First-principles data

Formula; System; Method; Remark; Result
uncovered (111) face of iridium; "W atom (in C4O4W; bonded to 4 C, and to 3 Ir of the surface) of reacted W(CO)6 (split into C4O4W (on Ir) and 2 × CO (on Ir)), surface coverage 0.98 nm⁻²"; r2SCAN+rVV10; other products may be lower; "length of the shortest tungsten–carbon bond 1.98 angstrom; longest W–C bond length 2.21 angstrom; minimum W–Ir bond distance to the substrate 2.66 angstrom; longest W–Ir bond length to the surface 2.70 angstrom; height z (z = 0 at the top heavy atom of the adsorbate-free surface) 2.2 angstrom"
uncovered (110) face of molybdenum; "W atom (in C4O4W; bonded to 4 C and O, and to 2 Mo of the surface) of the adsorbed product of the step W(CO)5* → W(CO)4* + CO* (earlier: W(CO)6 dissociates at its bond to CO), surface coverage 0.89 nm⁻²"; r2SCAN+rVV10; the product may have lower forms; "length of the shortest tungsten–carbon bond 2.04 angstrom; longest W–C bond length 2.34 angstrom; bonded W–O distance 2.05 angstrom; minimum W–Mo bond distance to the substrate 2.63 angstrom; longest W–Mo bond length to the surface 2.77 angstrom; height z (z = 0 at the top heavy atom of the adsorbate-free surface) 2.1 angstrom"
CoSi2(111) (bare, Si-Co-Si termination); W atom (bonded to 6 C, and to Si of the surface) of intact adsorbed W(CO)6, surface coverage 0.91 nm⁻²; r2SCAN+rVV10; "partly dissociated, with a bond stretched by over 18%; at best metastable, as a reacted form is lower"; "length of the shortest tungsten–carbon bond 2.00 angstrom; longest W–C bond length 2.52 angstrom; W–Si bond length to the surface 2.60 angstrom; height z (z = 0 at the top heavy atom of the adsorbate-free surface) 2.2 angstrom"
uncovered (110) face of tungsten; "W atom (in C5O5W; bonded to 5 C, and to 3 W of the surface) of the adsorbed product of the step W(CO)6 → W(CO)5* + CO*, surface coverage 0.88 nm⁻²"; r2SCAN+rVV10; the product may have lower forms; "length of the shortest tungsten–carbon bond 2.03 angstrom; longest W–C bond length 2.22 angstrom; shortest bond length W-W (to the surface) 2.73 Å; longest bond length W-W (to the surface) 3.36 Å; height z (z = 0 at the top heavy atom of the adsorbate-free surface) 2.2 angstrom"
pristine NiAl (110) facet; "W atom (in C5O5W; bonded to 5 C, and to Al and Ni of the surface) of reacted W(CO)6 (split into C5O5W (on Al and Ni) and CO (on Ni)), surface coverage 1.08 nm⁻²"; r2SCAN+rVV10; other products may be lower; "length of the shortest tungsten–carbon bond 1.99 angstrom; longest W–C bond length 2.07 angstrom; W–Al bond length to the surface 2.83 angstrom; W–Ni bond length to the surface 2.87 angstrom; height z (z = 0 at the top heavy atom of the adsorbate-free surface) 2.3 angstrom"